Simulation summary

HSE06 run on monoclinic V₃BaK₂F₁₂ [C2/m] finished: calculated band gap = 0.00 eV
HSE06 run on C13H9Cu2IN4 [P21/m] finished: calculated band gap = 2.39 eV
r²SCAN run on triclinic GaCo₄Fe₇ [P-1] finished: calculated band gap = 0.00 eV
HSE06 run on monoclinic TcK₂Br₂F₄ [C2/m] finished: calculated band gap = 3.71 eV